Calculated properties

Within RPBE on r²SCAN geometries, Mn replacing Si in Mo3Si (space group Pm-3n) (remark: not checked against measurements) is found to have a solution energy of Mn relative to bulk Mn and bulk Si of 1.40 eV.
Within optB86b-vdW on r²SCAN geometries, Bi replacing Nb in Al3Nb (space group I4/mmm) (rich limits set by the pure elements or spontaneous vacancies, ignoring other compounds) (remark: not checked against measurements) is found to have a solution energy of Bi under Nb-rich conditions, relative to bulk Bi of 5.54 eV and a solution energy of Bi under Al-rich conditions, relative to bulk Bi of 3.86 eV.